FePt2 [Immm] was studied in DFT-r2SCAN, where its η of the EFG at Fe equals 0.17, its EFG Vzz (Pt) equals 6.13 ×10²¹ V/m² and its η of the EFG at Pt equals 0.46. Within DFT-r2SCAN, Co2Rh5Ir2 [C2/m] is found to have a η of the EFG at Co of 0.16, an EFG Vzz (Ir) of 3.57 ×10²¹ V/m² and a η of the EFG at Ir of 0.13. Co2Pt7 [Fmmm] was studied in DFT-r2SCAN, where its η of the EFG at Co equals 0.02 and its modulus of the cobalt nuclear quadrupole coupling e²Qq/h equals 46.8 MHz. Within DFT-r2SCAN, Ba5MgAu2 [I4/mcm] is found to have a η of the EFG at Mg of 0.00.